Calculated properties

| Formula | Space group | Method | Result |
|---|---|---|---|
| rhombohedral Sn3PS4F3 | R3, #146 | r2SCAN | mean onsite force constant of the tin atoms 121 N/m; mean onsite force constant of the phosphorus atoms 360 N/m; mean onsite force constant of the sulfur atoms 140 N/m; mean onsite force constant of the fluorine atoms 77 N/m |
| monoclinic La2Br5 | P2_1/m, #11 | r2SCAN+rVV10 | mean onsite force constant of the lanthanum atoms 111 N/m; mean onsite force constant of the bromine atoms 60 N/m |
| rhombohedral Sr6HoSc(BO3)6 | R-3, #148 | r2SCAN | mean onsite force constant of the strontium atoms 113 N/m; mean onsite force constant of the holmium atoms 238 N/m; mean onsite force constant of the scandium atoms 295 N/m; mean onsite force constant of the boron atoms 621 N/m; mean onsite force constant of the oxygen atoms 300 N/m |
| monoclinic C13H9CoNO5 | C2/c, #15 | r2SCAN+rVV10 | mean onsite force constant of the nitrogen atoms 808 N/m; mean onsite force constant of the hydrogen atoms 230 N/m; mean onsite force constant of the cobalt atoms 194 N/m; mean onsite force constant of the carbon atoms 804 N/m; mean onsite force constant of the oxygen atoms 398 N/m |
| orthorhombic Sr6Co(CN2)2N3 | P2_12_12, #18 | r2SCAN | mean onsite force constant of the strontium atoms 103 N/m; mean onsite force constant of the cobalt atoms 220 N/m; mean onsite force constant of the carbon atoms 850 N/m; mean onsite force constant of the nitrogen atoms 318 N/m |
| tetragonal Al2TeS4 | I4/m, #87 | r2SCAN | mean onsite force constant of the aluminum atoms 200 N/m; mean onsite force constant of the tellurium atoms 84 N/m; mean onsite force constant of the sulfur atoms 144 N/m |
| triclinic Rb2USi4O12 | P-1, #2 | r2SCAN | mean onsite force constant of the rubidium atoms 27 N/m; mean onsite force constant of the uranium atoms 758 N/m; mean onsite force constant of the silicon atoms 766 N/m; mean onsite force constant of the oxygen atoms 332 N/m |
| orthorhombic Sr3AcMn2O8 | Amm2, #38 | r2SCAN+U | mean onsite force constant of the strontium atoms 119 N/m; mean onsite force constant of the manganese atoms 365 N/m; mean onsite force constant of the actinium atoms 191 N/m; mean onsite force constant of the oxygen atoms 127 N/m |
| rhombohedral RbV(SO4)2 | R-3, #148 | r2SCAN+U | mean onsite force constant of the rubidium atoms 31 N/m; mean onsite force constant of the vanadium atoms 326 N/m; mean onsite force constant of the sulfur atoms 1208 N/m; mean onsite force constant of the oxygen atoms 366 N/m |
| orthorhombic BaMnO2Br | Cmcm, #63 | r2SCAN+U | mean onsite force constant of the barium atoms 91 N/m; mean onsite force constant of the manganese atoms 350 N/m; mean onsite force constant of the oxygen atoms 198 N/m; mean onsite force constant of the bromine atoms 36 N/m |
| cubic Zr3Zn3N | Fd-3m, #227 | r2SCAN | mean onsite force constant of the zirconium atoms 168 N/m; mean onsite force constant of the zinc atoms 97 N/m; mean onsite force constant of the nitrogen atoms 184 N/m |
| tetragonal Sr5Sn3 | I4/mcm, #140 | r2SCAN | mean onsite force constant of the strontium atoms 48 N/m; mean onsite force constant of the tin atoms 63 N/m |
| trigonal SbTe | P-3m1, #164 | r2SCAN+rVV10 | mean onsite force constant of the antimony atoms 74 N/m; mean onsite force constant of the tellurium atoms 65 N/m |
| cubic NiCoCr4S8 | F-43m, #216 | r2SCAN | mean onsite force constant of the nickel atoms 124 N/m; mean onsite force constant of the cobalt atoms 145 N/m; mean onsite force constant of the chromium atoms 188 N/m; mean onsite force constant of the sulfur atoms 155 N/m |
| orthorhombic aluminium vanadate | Cmcm, #63 | r2SCAN | mean onsite force constant of the aluminum atoms 265 N/m; mean onsite force constant of the vanadium atoms 812 N/m; mean onsite force constant of the oxygen atoms 286 N/m |
| monoclinic K3Ho(PO4)2 | P2_1/m, #11 | r2SCAN | mean onsite force constant of the potassium atoms 53 N/m; mean onsite force constant of the holmium atoms 220 N/m; mean onsite force constant of the phosphorus atoms 1015 N/m; mean onsite force constant of the oxygen atoms 319 N/m |